Simulation summary

Compound; Space group; System; Method; Remark; Result
GaAlN2; P4/mmm; uniaxially strained by -1.5% along [100]; GLLB-SC; -; calculated Eg 2.5 eV
ScHfRh2; Fm-3m; -; SevenNet-l3i5 (machine-learned potential); without LO-TO splitting; maximum zone-center phonon frequency (no LO-TO splitting) 198 cm⁻¹